Simulation summary

According to GGA-PBE, tetragonal titanium iron tin carbide Ti₂Fe₄SnC in #123 (remark: doubtful: the average over energy may be far from the value at the Fermi level itself, and can even change the other way) has a near-Fermi-level density of states (DOS, window half-width ≈ 0.2 eV) of 0.278 states/eV per atom. At the GGA-PBE level, orthorhombic iridium nickel silicide IrNiSi₂ in #31 (biaxial ε∥ = +1.5%, (001) plane) shows a near-Fermi-level density of states (DOS, window half-width ≈ 0.2 eV) of 0.184 states/eV per atom, a strain energy Es of 5.944 meV/atom and an average in-plane stress (σxx + σyy)/2 (tensile > 0) of 4.687 GPa. According to TPSS, hcp Ir (at a pressure of 5 GPa) has a near-Fermi-level density of states (DOS, window half-width ≈ 0.2 eV) of 1.158 states/eV per atom. According to r2SCAN+rVV10, rhombohedral intermetallic Zr₃Mo₃GaSn in #146 has a near-Fermi-level density of states (DOS, window half-width ≈ 0.2 eV) of 1.032 states/eV per atom. At the GGA-PBE level, cubic Pd in #229 shows a near-Fermi-level density of states (DOS, window half-width ≈ 0.2 eV) of 1.336 states/eV per atom, a mean Fermi speed of 4.573 10⁵ m/s and an energy relative to fcc of 39.03 meV/atom. According to r²SCAN, monoclinic silver copper oxide AgCuO₂ in #12 (biaxial ε∥ = -3%, (001) plane) has a near-Fermi-level density of states (DOS, window half-width ≈ 0.2 eV) of 0.213 states/eV per atom and a mean Fermi speed of 1.792 10⁵ m/s. At the GGA-PBE level, orthorhombic intermetallic W₃Al in #71 (+1.2% strain applied along the [001] axis) shows a near-Fermi-level density of states (DOS, window half-width ≈ 0.2 eV) of 0.678 states/eV per atom, a mean Fermi speed of 3.945 10⁵ m/s, a strain energy Es of 1.778 meV/atom and an axial stress under uniaxial loading (tensile positive) of 3.063 GPa. At the revPBE level, trigonal intermetallic Au₃CuSn₄ in #164 shows a near-Fermi-level density of states (DOS, window half-width ≈ 0.2 eV) of 0.372 states/eV per atom.